First-principles data

| formula | symmetry | functional | real relative permittivity (n² − k²) at 633 nm | imaginary relative permittivity (2nk) at 633 nm |
|---|---|---|---|---|
| tetragonal ordered Hf2.5Zr0.5Ru2 | P4/mmm | r²SCAN | 4.7 | 24 |